r2SCAN meta-GGA gives Ag7SeS2F2 [Imm2] an electrons per atom (filled shells, Ag 4d) of 9.8, a band centre from the Fermi level (filled shells, Ag 4d) of -3.25 eV, an electrons per atom (filled shells, Se 4p) of 4.8, a band centre from the Fermi level (filled shells, Se 4p) of -2.63 eV, an electrons per atom (filled shells, S 3p) of 4.8 and a band centre from the Fermi level (filled shells, S 3p) of -3.25 eV.

r2SCAN meta-GGA predicts that LaZnIn [P63/mmc] has an electrons per atom (filled shells, In 5s) of 1.3, a band centre from the Fermi level (filled shells, In 5s) of -5.58 eV, an electrons per atom (filled shells, In 5p) of 2.7 and a band centre from the Fermi level (filled shells, In 5p) of -1.60 eV.

r2SCAN meta-GGA predicts that SnCo2FeN [P4/mmm] has an electrons per atom (filled shells, Fe 3d) of 6.7, a band centre from the Fermi level (filled shells, Fe 3d) of -3.14 eV, an electrons per atom (filled shells, Co 3d) of 7.9, a band centre from the Fermi level (filled shells, Co 3d) of -2.11 eV, an electrons per atom (filled shells, Sn 5s) of 1.4 and a band centre from the Fermi level (filled shells, Sn 5s) of -9.30 eV.

r2SCAN meta-GGA predicts that ordered Mg2IrSn0.5Ge0.5 [P-6m2] has an electrons per atom (filled shells, Ge 4s) of 1.6, a band centre from the Fermi level (filled shells, Ge 4s) of -9.00 eV, an electrons per atom (filled shells, Ge 4p) of 3.4 and a band centre from the Fermi level (filled shells, Ge 4p) of -3.40 eV.

r²SCAN+rVV10 gives InSAt [P21/c] an electrons per atom (filled shells, In 5s) of 1.0, a band centre from the valence band top (filled shells, In 5s) of -5.96 eV, an electrons per atom (filled shells, In 5p) of 1.5, an electrons per atom (filled shells, S 3p) of 4.6, a band centre from the valence band top (filled shells, S 3p) of -2.78 eV and an electrons per atom (filled shells, At 6p) of 5.2.

r2SCAN meta-GGA gives MgCoZn [Imma] an electrons per atom (filled shells, Co 3d) of 8.0, a band centre from the Fermi level (filled shells, Co 3d) of -2.06 eV, an electrons per atom (filled shells, Zn 3d) of 10 and a band centre from the Fermi level (filled shells, Zn 3d) of -7.52 eV.

r²SCAN+rVV10 predicts that C16H12HgN6O4 [P-1] has an electrons per atom (filled shells, N 2p) of 3.2, a band centre from the valence band top (filled shells, N 2p) of -4.72 eV, an electrons per atom (filled shells, H 1s) of 0.7 and a band centre from the valence band top (filled shells, H 1s) of -5.86 eV.

r²SCAN+rVV10 predicts that RbHgInBr4 [C2/m] has an electrons per atom (filled shells, Rb 4p) of 6.0, a band centre from the valence band top (filled shells, Rb 4p) of -10.75 eV, an electrons per atom (filled shells, Hg 5d) of 10, a band centre from the valence band top (filled shells, Hg 5d) of -4.57 eV, an electrons per atom (filled shells, In 5s) of 0.9 and a band centre from the valence band top (filled shells, In 5s) of -7.18 eV.

r2SCAN meta-GGA gives Al2AgTa [P4/mmm] an electrons per atom (filled shells, Ta 5d) of 4.2, a band centre from the Fermi level (filled shells, Ta 5d) of -2.70 eV, an electrons per atom (filled shells, Ag 4d) of 9.7, a band centre from the Fermi level (filled shells, Ag 4d) of -6.12 eV, an electrons per atom (filled shells, Al 3p) of 2.4 and a band centre from the Fermi level (filled shells, Al 3p) of -4.09 eV.

r2SCAN meta-GGA predicts that GaHfRu2 [Fm-3m] has an electrons per atom (filled shells, Ru 4d) of 7.4, a band centre from the Fermi level (filled shells, Ru 4d) of -1.92 eV, an electrons per atom (filled shells, Hf 5d) of 2.9, a band centre from the Fermi level (filled shells, Hf 5d) of -2.49 eV, an electrons per atom (filled shells, Ga 4s) of 1.1 and a band centre from the Fermi level (filled shells, Ga 4s) of -6.86 eV.

r2SCAN meta-GGA predicts that CdK5F8 [I-4] has an electrons per atom (filled shells, K 3p) of 6.0, a band centre from the Fermi level (filled shells, K 3p) of -9.92 eV, an electrons per atom (filled shells, Cd 4d) of 10, a band centre from the Fermi level (filled shells, Cd 4d) of -4.79 eV, an electrons per atom (filled shells, F 2p) of 5.7 and a band centre from the Fermi level (filled shells, F 2p) of -1.10 eV.

r2SCAN meta-GGA gives Co7Gd2B3 [P6/mmm] an electrons per atom (filled shells, B 2p) of 2.6 and a band centre from the Fermi level (filled shells, B 2p) of -3.99 eV.

r2SCAN meta-GGA gives Ba7Sn3O2 [Cmmm] an electrons per atom (filled shells, O 2p) of 5.3 and a band centre from the Fermi level (filled shells, O 2p) of -3.70 eV.

r2SCAN meta-GGA gives Ti6CuGa [P4/mmm] an electrons per atom (filled shells, Ga 4p) of 2.8 and a band centre from the Fermi level (filled shells, Ga 4p) of -2.49 eV.

r2SCAN meta-GGA gives Bi3O14P3 [C2] an electrons per atom (filled shells, O 2p) of 4.8 and a band centre from the valence band top (filled shells, O 2p) of -3.00 eV.

r2SCAN meta-GGA gives Fe2GdAsN [Cmcm] an electrons per atom (filled shells, Gd 5d) of 1.8, a band centre from the Fermi level (filled shells, Gd 5d) of -3.62 eV, an electrons per atom (filled shells, Gd 4f) of 7.1, a band centre from the Fermi level (filled shells, Gd 4f) of -5.59 eV, an electrons per atom (filled shells, Fe 3d) of 6.6 and a band centre from the Fermi level (filled shells, Fe 3d) of -3.25 eV.

r2SCAN meta-GGA predicts that Au7Zn2Al2 [Imm2] has an electrons per atom (filled shells, Au 5d) of 9.7, a band centre from the Fermi level (filled shells, Au 5d) of -5.14 eV, an electrons per atom (filled shells, Zn 3d) of 10, a band centre from the Fermi level (filled shells, Zn 3d) of -7.88 eV, an electrons per atom (filled shells, Al 3p) of 2.7 and a band centre from the Fermi level (filled shells, Al 3p) of -4.55 eV.

r2SCAN meta-GGA predicts that RbCuScS3 [Cmcm] has an electrons per atom (filled shells, Rb 4p) of 6.0, a band centre from the Fermi level (filled shells, Rb 4p) of -10.50 eV, an electrons per atom (filled shells, Cu 3d) of 9.5, a band centre from the Fermi level (filled shells, Cu 3d) of -2.56 eV, an electrons per atom (filled shells, Sc 3d) of 1.7 and an electrons per atom (filled shells, S 3p) of 4.9.

r²SCAN+rVV10 predicts that BaCu2Bi2 [P4/nmm] has an electrons per atom (filled shells, Ba 5p) of 6.0, a band centre from the Fermi level (filled shells, Ba 5p) of -13.77 eV, an electrons per atom (filled shells, Cu 3d) of 9.8, a band centre from the Fermi level (filled shells, Cu 3d) of -2.86 eV, an electrons per atom (filled shells, Bi 6s) of 1.8 and a band centre from the Fermi level (filled shells, Bi 6s) of -11.05 eV.

r²SCAN+U gives PuPtRa2O6 [Fm-3m] an electrons per atom (filled shells, Pt 5d) of 7.6, a band centre from the valence band top (filled shells, Pt 5d) of -3.78 eV, an electrons per atom (filled shells, Pu 6d) of 1.7, a band centre from the valence band top (filled shells, Pu 6d) of -4.03 eV, an electrons per atom (filled shells, Pu 5f) of 4.8 and a band centre from the valence band top (filled shells, Pu 5f) of -1.75 eV.

r2SCAN meta-GGA predicts that IrNi2Te4 [C2/m] has an electrons per atom (filled shells, Ni 3d) of 8.9, a band centre from the Fermi level (filled shells, Ni 3d) of -2.14 eV, an electrons per atom (filled shells, Ir 5d) of 8.1, a band centre from the Fermi level (filled shells, Ir 5d) of -3.27 eV, an electrons per atom (filled shells, Te 5s) of 1.9 and a band centre from the Fermi level (filled shells, Te 5s) of -12.24 eV.

r2SCAN meta-GGA predicts that GaPd8Si2 [C2/m] has an electrons per atom (filled shells, Si 3p) of 2.6 and a band centre from the Fermi level (filled shells, Si 3p) of -4.70 eV.

r2SCAN meta-GGA gives Ga6In12Mg [R-3] an electrons per atom (filled shells, Ga 4p) of 2.0 and a band centre from the Fermi level (filled shells, Ga 4p) of -3.58 eV.

r²SCAN+rVV10 gives RhNb2Te6 [C2/m] an electrons per atom (filled shells, Te 5p) of 4.1 and a band centre from the Fermi level (filled shells, Te 5p) of -2.93 eV.